Interstitial O next to interstitial O in alpha-quartz SiO2 in P3221 (charge +1, spin 1/2, about C2 symmetry, nucleus: O with 2 Si at 1.64 Å, 2.08 Å from the atom with the most spin, mean of 2 alike) was studied in DFT-HSE06, where its isotropic ¹⁷O hyperfine coupling a equals 2.12 MHz, its axial ¹⁷O hyperfine coupling b (A∥ = a + 2b) equals 3.15 MHz, its net spin on the atom (in its Voronoi cell) equals -0.019 electrons and its net p spin on the atom (in its PAW sphere) equals -0.018 electrons.